r²SCAN gives the (110) surface of Sc4ZrRh5 (P4/mmm) (6.8 Å film) an average distance from each atom to its closest neighbor of 2.726 angstrom, a film thickness t from the outermost nuclear positions of 4.720 angstrom and a closest atom–atom distance of 2.657 angstrom.
r²SCAN predicts that a (110)-oriented VCrMnGe surface (F-43m, cubic) (8.1-Å-thick slab) (remark: doubtful) has an average distance from each atom to its closest neighbor of 2.515 angstrom, a film thickness t from the outermost nuclear positions of 6.800 angstrom and a closest atom–atom distance of 2.505 angstrom.
GGA-PBEsol gives a (111) film of Mg₈SiSn₃ (t ≈ 12 Å, outermost Mg atoms replaced with Cd) an average distance from each atom to its closest neighbor of 2.759 angstrom, an out-of-plane distance between the outermost atoms of 8.851 angstrom and a nearest-neighbour separation between a substitutional atom and the host film of 2.638 angstrom.
HSE predicts that a (001)-oriented Na₅InO₄ surface (Pmmn, orthorhombic) (10.9-Å-thick slab) has an average distance from each atom to its closest neighbor of 2.149 angstrom, a film thickness t from the outermost nuclear positions of 9.419 angstrom and a closest atom–atom distance of 2.001 angstrom.
r²SCAN predicts that the (0001) surface of CrRh3 (P63/mmc) (6.3 Å film) (remark: doubtful) has an average distance from each atom to its closest neighbor of 2.644 angstrom, a film thickness t from the outermost nuclear positions of 4.283 angstrom and a closest atom–atom distance of 2.639 angstrom.
r²SCAN predicts that a (110)-oriented Pt₂Ni₃Al₅ surface (P2/m, monoclinic) (5.4-Å-thick slab) has an average distance from each atom to its closest neighbor of 2.400 angstrom, a film thickness t from the outermost nuclear positions of 4.449 angstrom and a closest atom–atom distance of 2.302 angstrom.
r²SCAN predicts that a (110)-oriented V₃Cr₅ surface (P4/mmm, tetragonal) (6.1-Å-thick slab) has an average distance from each atom to its closest neighbor of 2.420 angstrom, a film thickness t from the outermost nuclear positions of 4.135 angstrom and a closest atom–atom distance of 2.350 angstrom.
HSE predicts that the (010) surface of InAl2As3 (Cc) (18.5 Å film) has an average distance from each atom to its closest neighbor of 2.476 angstrom, a film thickness t from the outermost nuclear positions of 16.88 angstrom and a closest atom–atom distance of 2.412 angstrom.
HSE gives a (11-20)-oriented MgCd₄Se₂Te₃ surface (R3m, rhombohedral) (8.9-Å-thick slab) an average distance from each atom to its closest neighbor of 2.688 angstrom, a film thickness t from the outermost nuclear positions of 7.540 angstrom and a closest atom–atom distance of 2.593 angstrom.
r²SCAN predicts that a (010)-oriented V₅Co surface (Cmmm, orthorhombic) (12.2-Å-thick slab) has an average distance from each atom to its closest neighbor of 2.464 angstrom, a film thickness t from the outermost nuclear positions of 10.11 angstrom and a closest atom–atom distance of 2.416 angstrom.
GGA-PBEsol gives the (010) surface of IrPdSi2 (P21/m) (3.5 Å film) an average distance from each atom to its closest neighbor of 2.294 angstrom, a film thickness t from the outermost nuclear positions of 1.891 angstrom and a closest atom–atom distance of 2.259 angstrom.
r²SCAN gives a (100)-oriented Mg₂ZnN₂ surface (I4/mmm, tetragonal) (6.3-Å-thick slab) an average distance from each atom to its closest neighbor of 1.887 angstrom, a film thickness t from the outermost nuclear positions of 4.889 angstrom and a closest atom–atom distance of 1.787 angstrom.